When the (11-20) face of C1 Ge8 Sn1 (No. 160) (3.9 Å film) is calculated with SOGGA, the DOS within ~0.2 eV of EF is 0.292 states/eV per atom.
We ran r²SCAN on the (10-10) surface of V2Mo3Cr4 (P-3m1) (10.9 Å film) and found that its DOS within ~0.2 eV of EF is 0.682 states/eV per atom.
When Ag2HgSnS3Te (Cm) is calculated with DFT-LDA (remark: doubtful: it includes the strain energy of another functional's geometry), the E_form is -0.20 eV atom⁻¹.
When Ge3 Si1 Ti1 W1 (No. 5) is calculated with r²SCAN, the calculated energy gap is 0.00 eV.
When a (100) film of FeIr2Pt (about 8 Å thick, with Co for the outermost Fe) is calculated with HSE, the total magnetic moment per atom is 0.99 Bohr magnetons per atom.
We ran GGA-PBEsol on Mn substituting for W in scheelite SrWO4 (I41/a) (1 in 8) and found that its net spin magnetisation per cell is 1 μB and its largest local magnetic moment (spin contribution) is 0.722 μB.
We ran rev-vdW-DF2 on the (10-10) face of Mg2 Pd2 Sc1 (No. 164) (11.7 Å film) and found that its vacuum work function is 3.84 eV.
When MnFeCoNi (I-4m2) is calculated with MEAM (force field), the V/N is 11.5 Å3/atom.
We ran GGA-PBEsol on Ge substituting for As (site 4 of 7) in In6GaAs7 (R3m) (14.3% Ge) and found that its calculated highest occupied to lowest unoccupied eigenvalue gap is 0.000 eV.
When the (10-11) surface of SrO (P63/mmc) (11.9 Å film) is calculated with rMS-RPBEl, the conduction band minimum below the vacuum level is 1.98 eV. Experimentally, SrO (Fm-3m) has an electron affinity of 1 eV.
When ordered In0.8Ga0.2P0.8As0.2 (No. 44) is calculated with AM05, the hole conductivity effective mass (directional harmonic mean) is 0.126 m₀.
When Sr at the La position (SrLa) (next to 6 La and 6 Sc) in La2 Sc1 (No. 155) (1 in 16) is calculated with r2SCAN+SOC, the DOS within ~0.4 eV of EF is 1.510 states/eV per atom.
When a neutral Sr vacancy defect (VSr) (site 1 of 3) in Sr5 Tl3 (No. 69) (32-atom cell) is calculated with GGA-PBEsol, the DOS within ~0.4 eV of EF is 1.117 states/eV per atom.
When a (001)-cut slab of Ag4 Cu1 (about 11 Å thick ({103} on the underlying tetragonal axes), with Zn for the outermost Ag) is calculated with r²SCAN, the DOS within ~0.2 eV of EF is 0.335 states/eV per atom.
When a neutral N vacancy defect (VN) (next to 1 Ti and 5 Zr) in ordered Zr0.75Ti0.25N (No. 65) (32-atom cell, from the pure elements) is calculated with DFT-LDA (remark: doubtful: it includes the strain energy of another functional's geometry), the defect formation enthalpy ΔHf is 4.00 eV.
When Cu2 Se1 Si1 Te2 (No. 36) is calculated with r²SCAN, the unit-cell parameter a is 12.33 Å, the cell parameter along the b axis is 7.022 Å, the unit cell dimension c is 6.695 Å, the crystallographic density Dx is 5.608 g/cc, the mean NN distance is 2.431 Å and the mean Si–neighbor distance (4 nearest neighbors) is 2.458 Å.